| Formula | Space group | Functional | Result |
|---|---|---|---|
| Li2Tl2IrO6 | C2/m | r2SCAN | magnitude of ms(Ir) with SOC 0.44 Bohr magnetons; net spin moment with SOC 0.88 μB per formula unit |
| Pd4Pt2Zn | C2/m | r2SCAN | Pd 4d orbital occupancy per atom 9.3; DOS-weighted average of E − EF over occupied Pd 4d states -2.66 eV; Pt 5d orbital occupancy per atom 9.0; DOS-weighted average of E − EF over occupied Pt 5d states -3.05 eV; Zn 3d orbital occupancy per atom 10; DOS-weighted average of E − EF over occupied Zn 3d states -6.95 eV |
| Sr5Ca3Mn7TiO24 | Cm | r2SCAN+U | electron m* (∥ c) 0.33 mₑ; electron effective mass along the a axis 0.62 mₑ; electron effective mass along the b axis 0.63 mₑ |
| SrCuSbSe3 | P21/m | r2SCAN+rVV10 | mh* along b 0.44 mₑ; mh at 17° to [100] 37 mₑ |
| TlCdScTe3 | P21/m | r2SCAN+rVV10 | main component Vzz of the EFG tensor at Tl 7.21 ×10²¹ V/m²; η of the EFG at Tl 0.17; main component Vzz of the EFG tensor at Cd -2.94 ×10²¹ V/m²; η of the EFG at Cd 0.33; main component Vzz of the EFG tensor at Sc 1.04 ×10²¹ V/m²; η of the EFG at Sc 0.17 |
| Sc2Rh5B2As | P4/mbm | r2SCAN | ρ × λ (worst axis) 66.8 ×10⁻¹⁶ Ω m² |
| C5H13N3O3 | P-1 | r2SCAN+rVV10 | mean atoms-in-molecules (AIM) charge on C 0.28 e; mean atoms-in-molecules (AIM) charge on H 0.17 e; mean atoms-in-molecules (AIM) charge on O -0.58 e; mean atoms-in-molecules (AIM) charge on N -0.60 e |
| RbTlCu2Se2 | Cmcm | r2SCAN+rVV10 | occupied Cu 3d band centre relative to the VBM -2.19 eV; Se 4p orbital occupancy per atom 4.8; occupied Se 4p band centre relative to the VBM -2.31 eV |
| LiCO2Br | Pmmn | r2SCAN+rVV10 | mean atoms-in-molecules (AIM) charge on Li 0.92 e; mean atoms-in-molecules (AIM) charge on C 2.40 e; mean atoms-in-molecules (AIM) charge on O -1.23 e; mean atoms-in-molecules (AIM) charge on Br -0.86 e |
| ZnRhF5 | C2/c | r2SCAN | main component Vzz of the EFG tensor at Zn -5.95 ×10²¹ V/m²; η of the EFG at Zn 0.08; size of the Zn NMR quadrupolar coupling CQ 17.6 MHz; highest Zn NQR frequency 5.26 MHz; main component Vzz of the EFG tensor at Rh -6.34 ×10²¹ V/m²; η of the EFG at Rh 0.95 |
| NbCoNiB2 | I-4m2 | r2SCAN | η of the EFG at Ni 0.00; size of the Ni NMR quadrupolar coupling CQ 7.04 MHz; highest Ni NQR frequency 3.52 MHz; main component Vzz of the EFG tensor at B 0.16 ×10²¹ V/m²; η of the EFG at B 0.29; size of the B NMR quadrupolar coupling CQ 0.162 MHz |
| RbCd2GaO4 | I-42m | r2SCAN | n-type DOS effective mass 0.22 mₑ; conduction band effective density of states Nc at 300 K 2.5e+18 cm⁻³; ΔE to next CB 4.62 eV; hole effective mass mh* 1.9 mₑ; mdh* 4.8 mₑ; VB effective density of states at 300 K 2.6e+20 cm⁻³ |
| Pt6Cu5Si | Cmmm | r2SCAN | density of states at the Fermi energy including spin-orbit interaction 0.34 per eV per atom; E_coh (SOC) 4.88 eV per atom |
| Ni3PtSi4 | P21/m | r2SCAN | elastic stiffness constant C11 298 GPa; elastic stiffness constant C12 160 GPa; elastic stiffness constant C13 111 GPa; elastic stiffness constant C22 254 GPa; elastic stiffness constant C23 149 GPa; elastic stiffness constant C33 264 GPa |
| Cs2SrBr3Cl | Immm | r2SCAN+rVV10 | V/N 42.2 Å^3/atom |
| YPd9In2 | P4/mmm | r2SCAN | ρ × λ (worst axis) 18.4 ×10⁻¹⁶ Ω m² |